Calculated properties

formula & space group & method & volume [Å³ per atom] \\
\hline
calcium iridium zinc oxide Ca2IrZnO6 & R3 & r²SCAN & 11.8 \\
CdCu2Sr2O2Se2 & I4/mmm & r²SCAN & 18.3 \\